Calculated properties

r2SCAN predicts that one tantalum and one tungsten atom with their lattice sites swapped in W3Ta (#71) (charge: 0) has an energy required to interchange two atoms on nearby lattice sites of 0.06 eV. r2SCAN gives Cd and Zn on each other's sites in CdZn2S3 (Cc) (charge: 0) an energy required to interchange two atoms on nearby lattice sites of 0.05 eV.